Computed values

- CoBr2 (cobalt(II) bromide) (P42/nmc, no. 137): r2SCAN+U volume 30 Å3/atom
- strontium yttrium iron nitride (Sr3YFeN4) (P21/m, no. 11): DFT-r2SCAN volume 18 Å3/atom